Calculated properties

| Formula | Space group | Functional | Remark | Formation energy [eV/atom] |
|---|---|---|---|---|
| HfV3C4 | Pm-3m, No. 221 | LDA | - | -0.50 |
| Al3ScO6 | R-3 | r²SCAN | - | -3.22 |
| B2 LuZn | - | GGA-PBEsol | - | -0.34 |
| Mo2Cr3Fe | R-3m | GGA-PBEsol | - | 0.04 |
| Li2Sn2Se3 | C2/m, No. 12 | HSE06 | - | -0.80 |
| NbMo2VSi4 | Pmm2, No. 25 | r2SCAN+D3(BJ)+SOC | doubtful: it includes the strain energy of another functional's geometry | -0.26 |
| Ti4Ta4Se3S | I4mm, No. 107 | rVV10 | - | -0.76 |
| PdNb2S4Se2 | C2/m, No. 12 | LDA | doubtful: it includes the strain energy of another functional's geometry | -0.91 |
| ZrSn3S4Se4 | P3m1, No. 156 | rVV10 | - | -0.63 |
| PtCuAl | P-3m1, No. 164 | HSE06 | - | -0.76 |
| TiRhCu2 | P4/nmm, No. 129 | HSE06 | - | -0.40 |
| In4PAs2Sb | R3m, No. 160 | LDA | doubtful: it includes the strain energy of another functional's geometry | -0.16 |
| Cd3ZnSe4 | Amm2 | PET-OMat-S (machine-learned potential) | - | -0.63 |
| AgAlTe2 (silver aluminum ditelluride) | I-42d, No. 122 | BLYP | doubtful: it includes the strain energy of another functional's geometry | -0.49 |
| KTaSe2 | P-6m2 | SCAN | doubtful: it includes the strain energy of another functional's geometry | -1.01 |
| GaAl2AsBi2 | P3m1, No. 156 | HSE06 | doubtful: it includes the strain energy of another functional's geometry | -0.14 |
| Bi3InSe3Te3 | R3m, No. 160 | optB86b-vdW | doubtful: it includes the strain energy of another functional's geometry | -0.30 |
| Sc3Zr3Ru3CuPt2 | Imm2, No. 44 | PET-OMat-S (machine-learned potential) | - | -0.70 |
| YAuSe2 | C2/m, No. 12 | HSE06 | - | -1.36 |
| Sr2GaNbO6 | I4/m, No. 87 | MS1 | - | -2.82 |
| Mg3Zn3SSe2Te3 | Pm | r²SCAN | - | -0.97 |
| RbTaSe2 | P-6m2 | PET-OMat-S+D3(BJ) (machine-learned potential) | - | -0.91 |
| ScWV4 | F-43m, No. 216 | optB88-vdW | - | 0.10 |
| MgZn2O3 | Imm2, No. 44 | LAK | doubtful: it includes the strain energy of another functional's geometry | -2.17 |